At the r²SCAN+rVV10 level, GeSb2Se4 (R3m) shows a B0 of 37 GPa.
At the r²SCAN+U level, triclinic O20V5W3 (P1) shows a heat of formation of -2.3 eV/atom.
At the HSE06 with spin-orbit coupling level, tetragonal O4PbZr (I4_1/a) shows a difference between the direct and fundamental band gaps (HSE06+SOC) of 0.00 eV and a SOC-induced band gap narrowing (HSE06) of -0.02 eV.
At the r²SCAN+rVV10 level, orthorhombic CsSe3TbZn (Cmcm) shows a density of 5.54 g/cm³ and an energy relative to competing phases of -25 meV per atom. Measurements on it find a density of 5.493 g/cm³ (orthorhombic, 153 K, X-ray density).
According to r²SCAN+rVV10, a neutral In vacancy in orthorhombic InNaSn2 (P2_12_12_1) (In-rich conditions) has a formation energy of 2.4 eV.
According to the study of adsorption in HSE06+D4 (starting from r²SCAN's structures), the (112) surface of GaAlSb2 (P-4m2) (slab: large) has a CO adsorption energy (HSE06+D4) of -0.72 eV.
According to r²SCAN+rVV10, a monoclinic AgHg2InS4(20-1) slab (Cm) has a surface energy of 0.4 J m⁻².
According to r²SCAN+rVV10, rhombohedral Al2Mg3Se6 (R3) has a magnetization M of 0.0 μB/atom.
At the r2SCAN meta-GGA level, Ac5SnTe4 (I4/m) shows a G of 25 GPa and a Young modulus of 65 GPa.
At the r2SCAN meta-GGA level, triclinic Ag24CaF48Mg7 (P-1) shows a density of 5.73 g/cm³, an energy relative to competing phases of 34 meV per atom and an energy of cohesion of 3.57 eV/atom.
According to r2SCAN meta-GGA, a tetragonal Au5Pd7(113) slab (P-4m2) has a surface energy of 1.3 J m⁻².
At the r2SCAN meta-GGA level, tetragonal GaNiZn (P4_2/mmc) shows a B0 of 119 GPa.